According to DFT (LDA), a (11-20) slab of C1 Hf1 Mo1 N1 (P3m1, no. 156) (d<sub>slab</sub> = 7.4 Å) has a work function φ of 3.90 eV.
At the DFT-PBE level, a (100) slab of Co1 Ru3 (Imm2, no. 44) (d<sub>slab</sub> = 4.0 Å) shows a work function φ of 4.09 eV.
According to DFT (r2SCAN), the (010) surface of TiVSi4 (Amm2) (5.2 Å film) has a work function φ of 4.55 eV.
According to DFT-PBE, a (110) slab of Ge1 Mo1 Si1 (I4mm, no. 107) (d<sub>slab</sub> = 9.2 Å) has a work function φ of 4.21 eV.
At the DFT (r2SCAN) level, a (010) slab of Sn2 V1 (Fddd, no. 70) (d<sub>slab</sub> = 4.7 Å) shows a work function φ of 4.13 eV.
According to DFT-PBE, a (110) slab of Al2 Li1 Rh1 (Fm-3m, no. 225) (d<sub>slab</sub> = 12.7 Å) has a work function φ of 4.25 eV.
At the HSE03 level, a two-dimensional crystal of ordered Sn<sub>0.5</sub>Si<sub>0.5</sub>S<sub>0.5</sub>Te<sub>1.5</sub> (remark: doubtful: this k-mesh is coarse for a metal) shows a work function φ of 4.94 eV.
According to DFT (r2SCAN), the (100) surface of ZrCuSi2 (P4/nmm) (7.3 Å film) has a work function φ of 4.37 eV.
According to rev-vdW-DF2, a (11-20) slab of Co1 Ni1 Si4 (R-3m, no. 166) (d<sub>slab</sub> = 7.5 Å) has a work function φ of 5.12 eV.
According to DFT-PBE, a (010) slab of Ni1 Pt1 Ru2 (Cm, no. 8) (d<sub>slab</sub> = 5.3 Å) has a work function φ of 4.59 eV.
According to DFT-PBEsol, Bi substituting for Te (next to 2 Mo and 1 W) in a sheet of WMoTe4 (1 in 24) has a work function φ of 4.73 eV.
According to DFT (LDA), a (10-10) slab of Ba2 Nb1 S6 Ti1 (P-3m1, no. 164) (d<sub>slab</sub> = 5.8 Å) has a work function φ of 3.92 eV.
At the DFT (LDA) level, the (010) surface of PdSn (Pnma) (7.9 Å film) shows a work function φ of 4.59 eV.
According to DFT-PBE, a (11-20) slab of calcium digermanide (P-3m1, no. 164) (d<sub>slab</sub> = 10.1 Å) has a work function φ of 4.03 eV.
At the DFT-PBEsol level, a (110) slab of Cu1 Ru2 Ti1 (P4/mmm, no. 123) (d<sub>slab</sub> = 4.3 Å) shows a work function φ of 4.19 eV.
At the DFT-PBE level, a (110)-cut slab of indium arsenide (~13 Å thick, outermost As replaced by N) shows a work function φ of 4.46 eV.